Q: What does r2SCAN give for calcium zinc oxysulfide in Cmc21?
A: The field gradient Vzz (S) is -4.31 ×10²¹ V/m², the field gradient's asymmetry (S) is 0.61, the quadrupole coupling size (S) is 7.23 MHz and the highest NQR line (S) is 3.83 MHz.

Q: What does r2SCAN+U give for LaFeIrO6 in P312?
A: The field gradient Vzz (La) is -6.94 ×10²¹ V/m², the field gradient's asymmetry (La) is 0.00, the quadrupole coupling size (La) is 34.6 MHz, the highest NQR line (La) is 7.41 MHz, the field gradient Vzz (Fe) is 1.95 ×10²¹ V/m² and the field gradient's asymmetry (Fe) is 0.00.